First-principles data

r²SCAN+rVV10 gives C9H6O8Pb2 in P-1 a conduction-band effective mass of 4.00 mₑ.
r²SCAN predicts that rhombohedral Rh3K2RbF12 in R-3m, rhombohedral has a mean Bader effective charge Q<sub>B</sub> of Rb of 0.91 e, a mean Bader effective charge Q<sub>B</sub> of K of 0.93 e, a mean Bader effective charge Q<sub>B</sub> of Rh of 1.69 e and a mean Bader effective charge Q<sub>B</sub> of F of -0.65 e.
r²SCAN+rVV10 predicts that C12H2F8N2S4 in P21/c has a conduction-band effective mass of 9.40 mₑ.
r²SCAN gives Y<sub>3</sub>Pt<sub>4</sub>In<sub>4</sub> in Immm a volume-normalized absorption cross section of a small nanosphere in water (400–700 nm) of 19 μm²/μm³ and a volume-normalized absorption cross section of a small nanosphere in water (700–1350 nm) of 5.4 μm²/μm³.
r²SCAN predicts that TiTa<sub>5</sub>Ru<sub>6</sub> in Immm has an Im ε<sub>inter</sub> at ħω = 3 eV of 28 and an Im ε<sub>inter</sub> at ħω = 5 eV of 16.
HSE06 gives Zr3SnN2 in P63/mmc a bandgap calculated with spin–orbit coupling (SOC) of 0.00 eV.
r²SCAN+rVV10 gives Pd<sub>3</sub>IrSe<sub>8</sub> in R-3m a number of electrons in occupied 4d states per Pd atom of 8.7, a Pd 4d-band center vs. E<sub>F</sub> (occupied states) of -3.94 eV, a number of electrons in occupied 5d states per Ir atom of 7.6, an Ir 5d-band center vs. E<sub>F</sub> (occupied states) of -2.82 eV, a number of electrons in occupied 4p states per Se atom of 4.3 and a Se 4p-band center vs. E<sub>F</sub> (occupied states) of -3.21 eV.
r²SCAN gives Ag<sub>2</sub>AuGaF<sub>6</sub> in C2/m an effective electron mass at 5° to the a* axis of 0.53 mₑ, an effective mass of electrons along the crystallographic b axis of 1.3 mₑ and an electron effective mass m<sub>e</sub>* at 5° from c of 2.1 mₑ.